First-principles data

Within r2SCAN meta-GGA, tetragonal La8Ac3Cr4ThN20 [No. 75] is found to have a mass density of 7.72 g cm⁻³, an energy above the convex hull of competing phases of -4 meV/atom, a cohesive energy per atom of 5.80 eV atom⁻¹ and a D(EF) of 0.19 per eV per atom.
Rh2CoSb [I4/mmm] was studied in r2SCAN meta-GGA, where its mass density equals 10.88 g cm⁻³, its energy above the convex hull of competing phases equals 123 meV/atom, its cohesive energy per atom equals 4.70 eV atom⁻¹ and its D(EF) equals 0.61 per eV per atom.
Within r2SCAN+U, monoclinic CuNi4O5 [No. 12] is found to have a mass density of 6.82 g cm⁻³ and an energy above the convex hull of competing phases of 39 meV/atom.
GeNb2O7 [C2] was studied in r2SCAN meta-GGA, where its mass density equals 4.88 g cm⁻³, its energy above the convex hull of competing phases equals 51 meV/atom and its cohesive energy per atom equals 6.18 eV atom⁻¹.
Within r2SCAN+rVV10, monoclinic ScGeTe3 [No. 11] is found to have a mass density of 5.60 g cm⁻³, an energy above the convex hull of competing phases of 72 meV/atom, a cohesive energy per atom of 3.83 eV atom⁻¹ and a D(EF) of 0.37 per eV per atom.
Within r2SCAN meta-GGA, rhombohedral CsHf5Zr2N8 [No. 166] is found to have a mass density of 10.49 g cm⁻³, an energy above the convex hull of competing phases of 64 meV/atom, a cohesive energy per atom of 6.88 eV atom⁻¹ and a D(EF) of 0.25 per eV per atom.
Within r2SCAN+U, CuCrO4 [Cmcm] is found to have a mass density of 4.28 g cm⁻³ and an energy above the convex hull of competing phases of 11 meV/atom.
Within r2SCAN meta-GGA, HfMn2N [P4/nmm] is found to have a mass density of 9.73 g cm⁻³, an energy above the convex hull of competing phases of 50 meV/atom, a cohesive energy per atom of 5.34 eV atom⁻¹ and a D(EF) of 0.49 per eV per atom.
orthorhombic Ta3InB3 [No. 74] was studied in r2SCAN meta-GGA, where its mass density equals 12.40 g cm⁻³, its cohesive energy per atom equals 7.05 eV atom⁻¹ and its D(EF) equals 0.29 per eV per atom.
Sc4V2O11 [P-1] was studied in r2SCAN+U, where its mass density equals 3.53 g cm⁻³ and its energy above the convex hull of competing phases equals 28 meV/atom.
triclinic MoIn31Sn16SbTe15 [No. 1] was studied in r2SCAN+rVV10, where its mass density equals 5.53 g cm⁻³, its energy above the convex hull of competing phases equals 69 meV/atom, its cohesive energy per atom equals 3.02 eV atom⁻¹ and its D(EF) equals 0.00 per eV per atom.
AgCuGa2O4 [P-6m2] was studied in r2SCAN meta-GGA, where its mass density equals 6.78 g cm⁻³, its energy above the convex hull of competing phases equals 29 meV/atom and its cohesive energy per atom equals 4.41 eV atom⁻¹.